First-principles data

CaLa2SnO6 (space group R3, No. 146), on the lattice of PbLa2SnO6 by r2SCAN+rVV10 => calculated minimum direct band gap 4.064 eV
Cu2Ni (space group Cmcm, No. 63), on the lattice of Cu2Al by AM05 => calculated Eg 0.00 eV
Ba2O2Te (space group C2/m, No. 12) by MS-PBEl => mean atomic volume 27.1 Å3/atom
Cd5Se3Te2 (space group R3m) by MACE-MPA-0 (machine-learned potential) => lowest zone-center optical phonon frequency (negative if imaginary) 21.78 cm^-1